DFT results

Calculations on tetragonal Al3 Ca1 Si1 [I4mm, no. 107] with r2SCAN yield a closest Al–Si contact distance of 2.49 Å and a closest Ca–Si contact distance of 3.29 Å.
With r2SCAN, we obtain for tetragonal Ta8 Zn1 [I4/mmm, no. 139] a nearest-neighbour Ta–Ta distance of 2.83 Å and a closest Ta–Zn contact distance of 2.83 Å.
With r2SCAN, we obtain for monoclinic B3 Mg1 Pt6 [Cm, no. 8] a closest Pt–B contact distance of 2.09 Å and a closest Mg–B contact distance of 2.57 Å.
With r2SCAN, we obtain for tetragonal Mg2 Rh3 W1 [P4/mmm, no. 123] a closest Mg–Rh contact distance of 2.65 Å and a closest W–Rh contact distance of 2.69 Å.
With r2SCAN+rVV10, we obtain for triclinic C24H24N10O8Zn [P-1, no. 2] a closest O–H contact distance of 0.97 Å, a closest C–H contact distance of 1.08 Å, a closest O–N contact distance of 1.24 Å, a closest C–N contact distance of 1.29 Å, a nearest-neighbour C–C distance of 1.38 Å and a closest Zn–O contact distance of 2.09 Å.
With r2SCAN, we obtain for monoclinic Ca2 Ge2 Ir1 [C2/m, no. 12] a closest Ir–Ge contact distance of 2.47 Å and a closest Ca–Ge contact distance of 2.96 Å.
Calculations on tetragonal P1 Ti2 [I4/mmm, no. 139] with r2SCAN yield a closest Ti–P contact distance of 2.53 Å and a nearest-neighbour Ti–Ti distance of 2.53 Å.
Calculations on triclinic C22H26F6N6O8PtS2 [P-1, no. 2] with r2SCAN+rVV10 yield a closest N–H contact distance of 1.01 Å, a closest H–C contact distance of 1.08 Å, a closest N–C contact distance of 1.28 Å, a closest C–O contact distance of 1.32 Å, a closest C–F contact distance of 1.34 Å and a nearest-neighbour C–C distance of 1.39 Å.
Calculations on Zr2Rh3Zn2 [C2/m] with r2SCAN yield a closest Rh–Zn contact distance of 2.55 Å and a closest Zr–Rh contact distance of 2.67 Å.
Calculations on cubic Ba1 Bi1 Hg1 Rb1 [F-43m, no. 216] with r2SCAN+rVV10 yield a closest Ba–Bi contact distance of 3.66 Å, a closest Ba–Hg contact distance of 3.66 Å and a closest Rb–Hg contact distance of 3.66 Å.
Calculations on hexagonal Ir3 Y5 [P63/mcm, no. 193] with r2SCAN yield a closest Y–Ir contact distance of 2.85 Å.
Calculations on rhombohedral Pt3 Ru2 [R-3m, no. 166] with r2SCAN yield a nearest-neighbour Ru–Ru distance of 2.58 Å and a nearest-neighbour Pt–Pt distance of 2.72 Å.
Calculations on cubic V4 W1 Zr1 [F-43m, no. 216] with r2SCAN yield a nearest-neighbour V–V distance of 2.52 Å, a closest V–W contact distance of 2.96 Å and a closest Zr–V contact distance of 2.96 Å.
With r2SCAN+rVV10, we obtain for C15H19NO4 [P-1] a closest H–N contact distance of 1.01 Å, a closest H–O contact distance of 1.01 Å, a closest C–H contact distance of 1.08 Å, a closest C–O contact distance of 1.23 Å and a nearest-neighbour C–C distance of 1.39 Å.
With r2SCAN+rVV10, we obtain for hexagonal Se2 Tl1 Y1 [P63/mmc, no. 194] a closest Y–Se contact distance of 2.87 Å and a closest Tl–Se contact distance of 3.29 Å.
Calculations on rhombohedral Ba1 Hg1 O6 Se2 [R-3, no. 148] with r2SCAN yield a closest Se–O contact distance of 1.71 Å, a closest Hg–O contact distance of 2.41 Å and a closest Ba–O contact distance of 2.79 Å.
With r2SCAN, we obtain for tetragonal Ga8 Ir1 La2 [P4/mmm, no. 123] a closest Ir–Ga contact distance of 2.57 Å, a nearest-neighbour Ga–Ga distance of 2.64 Å and a closest La–Ga contact distance of 3.10 Å.
With r2SCAN+rVV10, we obtain for tetragonal Br2 Cl5 Cu2 K3 [I4/mmm, no. 139] a closest Cu–Cl contact distance of 2.39 Å, a closest Cu–Br contact distance of 2.54 Å and a closest K–Cl contact distance of 3.22 Å.
With r2SCAN, we obtain for tetragonal Au1 Fe2 Zr5 [I4/mcm, no. 140] a closest Zr–Fe contact distance of 2.68 Å and a closest Zr–Au contact distance of 2.88 Å.
Calculations on monoclinic N6 Sc3 Ta1 Zr2 [C2/m, no. 12] with r2SCAN yield a closest Ta–N contact distance of 2.21 Å, a closest Sc–N contact distance of 2.24 Å and a closest Zr–N contact distance of 2.26 Å.
With r2SCAN, we obtain for UMoB4 [Cmmm] a nearest-neighbour B–B distance of 1.74 Å, a closest Mo–B contact distance of 2.35 Å and a closest U–B contact distance of 2.68 Å.
Calculations on cubic Ag1 F6 Fr2 Lu1 [Fm-3m, no. 225] with r2SCAN yield a closest Lu–F contact distance of 2.13 Å, a closest Ag–F contact distance of 2.48 Å and a closest Fr–F contact distance of 3.27 Å.
With r2SCAN, we obtain for hexagonal Ga1 Hf1 Pd1 [P-62c, no. 190] a closest Pd–Ga contact distance of 2.59 Å and a closest Hf–Pd contact distance of 2.77 Å.
Calculations on trigonal Cl6 Li1 Pu1 Sr1 [P-31c, no. 163] with r2SCAN+rVV10 yield a closest Li–Cl contact distance of 2.57 Å, a closest Pu–Cl contact distance of 2.72 Å and a closest Sr–Cl contact distance of 2.89 Å.